DFT results

Formula & Space group & System & Theory & Remark & E$_{vac}$ − E$_{F}$ [eV] \\
\hline
MoNb$_{4}$ & - & (110) surface slab, ~10 Å slab cut parallel to {310} of the cubic parent structure, with Ta occupying the outermost Nb sites & DFT-PBEsol & - & 3.91 \\
SrCuO2 & Cmcm & (100) surface, 3.6 Å film & DFT-r2SCAN & doubtful & 1.49 \\
(110) Ag$_{2}$W$_{5}$ surface & #12 & 8.7-Å-thick slab & WC & - & 4.64 \\
Ti5Ru4Al & P4/mmm & (110) surface, 8.7 Å film & HISS & - & 4.78 \\
(10$\bar{1}$0) CaAs surface & #189 & 18.0-Å-thick slab & DFT (LDA) & - & 2.98 \\
Pd$_{6}$La$_{2}$P & - & (0001) surface slab, thickness t ≈ 11 Å (ordered-cell indices), Cu substitution at the outermost Pd sites & DFT-HSE06 & doubtful: this k-mesh is coarse for a metal & 3.61 \\
InPd$_{2}$Zr & - & (110) surface slab, ca. 9 Å thick, outermost indium exchanged for magnesium & DFT-HSE06 & - & 3.78 \\
(010) Bi$_{3}$SbTe$_{2}$ surface & #15 & 7.0-Å-thick slab & DFT-r2SCAN & - & 4.39 \\
(100) SnPd$_{5}$ surface & #12 & 4.1-Å-thick slab & r2SCAN+SOC & - & 4.57 \\
Ti4TaRu & C2/m & (010) surface, 6.7 Å film & r2SCAN+D3(BJ)+SOC & - & 4.51 \\
TiVN & P3m1 & (11-20) surface, 4.3 Å film & DFT-PBEsol & - & 3.41 \\
(100) WTa$_{2}$Zr$_{2}$C$_{5}$ surface & #12 & 4.6-Å-thick slab & DFT-PBEsol & - & 4.70 \\
CeSbTe & - & (001) surface slab, approximately 9 Å thick & DFT-PBEsol & - & 4.49 \\
(100) W$_{2}$Nb$_{5}$ surface & #139 & 8.0-Å-thick slab & DFT-PBEsol & - & 3.87 \\
(010) Pd$_{5}$V surface & #65 & 17.1-Å-thick slab & DFT-r2SCAN & - & 4.75 \\
(11$\bar{2}$0) Sn$_{2}$Ni$_{2}$Cu$_{3}$Ag surface & #166 & 4.3-Å-thick slab & DFT-PBEsol & - & 4.50 \\